| Compound | Space group | System | Functional | Remark | Result |
|---|---|---|---|---|---|
| ordered PbS0.5Se0.5 | - | isolated sheet, in-plane uniaxial ε = +2%, ⊥ shortest lattice translation | r²SCAN | doubtful | electron affinity 2.77 eV |
| PtSbSe3 | No. 12 | - | rev-vdW-DF2 | - | formation energy -0.21 eV/atom |